r2SCAN+rVV10 shifted to the HSE06 gap gives Cs₂PuS₃ (P2₁/m) an onset of direct absorption at 10 per μm of 2.14 eV. r2SCAN with HSE06 band edges predicts that C_O in zincospiroffite (Zn₂Te₃O₈) (8f position, fractional coordinates 0.24, 0.52, 0.46, synthesis conditions most favouring the defect) has a formation energy with Fermi level at valence band top (charge +4) of -2.51 eV and a formation energy with Fermi level at valence band top (charge +3) of -0.36 eV. HSE06 + spin-orbit coupling gives holes in BaCa(O2)2 (P-1) a Seebeck coefficient at 600 K (doping 1e+18 per cm³) of 832 μV/K, a Seebeck coefficient at 600 K (doping 1e+19 per cm³) of 633 μV/K, a Seebeck coefficient at 600 K (doping 1e+20 per cm³) of 435 μV/K and a Seebeck coefficient at 600 K (doping 1e+21 per cm³) of 243 μV/K. r2SCAN meta-GGA gives Ba2Pd3PtGa4 (P-4m2) a field gradient Vzz (Pt) of 17.5 ×10²¹ V/m² and a field gradient's asymmetry (Pt) of 0.00. r2SCAN meta-GGA predicts that the 193Ir Mössbauer parameters of Ti₂IrN (R3̄m) has a quadrupole splitting (Ir) of -2.59 mm/s, a field gradient Vzz (Ir) of -16.8 ×10²¹ V/m² and a field gradient's asymmetry (Ir) of 0.00. r2SCAN+U gives a random alloy of ZnV0.5Rh1.5O4 (Fd-3m) a mixing energy of -2.1 meV/atom, an interaction parameter of -0.039 eV per shared site, a net spin moment of 0.00 μB/atom, a density of 6.71 g/cm³ and a volume above Vegard's law of -0.1 %. r2SCAN meta-GGA predicts that HfPtGa₂ (Cmcm) has a field gradient Vzz (Hf) of -12.0 ×10²¹ V/m², a field gradient's asymmetry (Hf) of 0.60, a quadrupole coupling size (Hf) of 975 MHz, a highest NQR line (Hf) of 201 MHz, a field gradient Vzz (Pt) of 15.1 ×10²¹ V/m² and a field gradient's asymmetry (Pt) of 0.24. r2SCAN meta-GGA gives the 193Ir Mössbauer parameters of Ni₂Ir (C2/m) a quadrupole splitting (Ir) of -0.83 mm/s, a field gradient Vzz (Ir) of -5.03 ×10²¹ V/m² and a field gradient's asymmetry (Ir) of 0.69. r2SCAN + spin-orbit coupling gives BaLaAuS₃ (Cmcm) a undoped carriers of each sign (900 K) of 5.3e+14 per cm³. r2SCAN with HSE06 band edges predicts that Pb_Bi in Bi₃Al₅O₁₂ (Ia3̄d) (at the chemical potential limit most favorable to the defect) has a formation energy with Fermi level at valence band top (charge +1) of -0.24 eV and a formation energy with Fermi level at valence band top (charge 0) of 0.76 eV. r2SCAN meta-GGA gives NaCu₂(SeO₄)₂(OH)₂ (C2/m) a nearest neighbours (H–O) of 0.98 Å, a nearest neighbours (Se–O) of 1.61 Å, a nearest neighbours (Cu–O) of 1.86 Å and a nearest neighbours (Na–O) of 2.51 Å. r2SCAN meta-GGA predicts that the 193Ir Mössbauer spectrum of La4Ir2Pd (C2/m) has a quadrupole splitting (Ir) of -3.56 mm/s, a field gradient Vzz (Ir) of -22.9 ×10²¹ V/m² and a field gradient's asymmetry (Ir) of 0.20. r2SCAN+rVV10 gives the 193Ir Mössbauer spectrum of LiTl2IrCl6 (P-3m1) a quadrupole splitting (Ir) of 0.18 mm/s, a field gradient Vzz (Ir) of 1.18 ×10²¹ V/m² and a field gradient's asymmetry (Ir) of 0.00. r2SCAN + spin-orbit coupling predicts that AgNi₂VSe₄ (P4̄2m) has a magnetic anisotropy constant of -0.30 MJ/m³ and a magnetic anisotropy energy of -0.17 meV per magnetic atom. HSE06 + spin-orbit coupling predicts that electrons in SrB2C2 (I4/mcm) has a Seebeck coefficient at 900 K (doping 1e+18 per cm³) of -250 μV/K. r2SCAN meta-GGA predicts that ZnBiP14 (Pnma) has an energy above hull of 46 meV/atom. r2SCAN meta-GGA predicts that Cu₂Au₄Ga (I4/mmm) has a field gradient Vzz (Au) of 14.2 ×10²¹ V/m² and a field gradient's asymmetry (Au) of 0.76. HSE06 hybrid DFT gives Cs₃LiU₂Te₆ (C2/m) a calculated band gap of 1.5 eV. r2SCAN with HSE06 band edges predicts that Al_Hf in Ca₂Al₂Hf₂O₉ (Pbcn) (at the chemical potential limit most favorable to the defect) has a formation energy with Fermi level at valence band top (charge 0) of 1.83 eV and a formation energy with Fermi level at valence band top (charge -1) of 3.56 eV. r2SCAN + spin-orbit coupling predicts that MnRhSn4 (I422) has a magnetic anisotropy constant of -0.76 MJ/m³ and a magnetic anisotropy energy of -0.58 meV per magnetic atom. r2SCAN meta-GGA predicts that Ni₅GeSe₂ (I4/mmm) has a mean field temperature of 133 K and a Curie Weiss temperature of 89 K. r2SCAN meta-GGA predicts that the 193Ir Mössbauer parameters of InIr₄Se₈ (F4̄3m) has a quadrupole splitting (Ir) of -1.43 mm/s, a field gradient Vzz (Ir) of -9.27 ×10²¹ V/m² and a field gradient's asymmetry (Ir) of 0.00. r2SCAN + spin-orbit coupling predicts that CrRuAs2 (Pmn21) has an orbital moments (spins along a, Cr) of 0.015 μB, an orbital moments (spins along a, Ru) of 0.010 μB and an orbital moments (spins along c, Cr) of 0.009 μB. HSE06 hybrid DFT gives Hᵢ in half-Heusler ScNiBi (F4̄3m) (remark: further charges may be stable) a transition level above valence band (+1/-1) of 0.10 eV and a transition level below conduction band (+1/-1) of 0.16 eV.